Computed values

According to DFT (PBEsol), Pb₂BiTaO₆ [No. 123] has a formation energy of -1.57 eV/atom.
In the lab, WO2 (P21/c) shows a formation enthalpy of -589.5 kJ/mol (298.15 K). At the PW91 level, rutile WO₂ (remark: doubtful: it includes the strain energy of another functional's geometry) shows a formation energy of -1.93 eV/atom.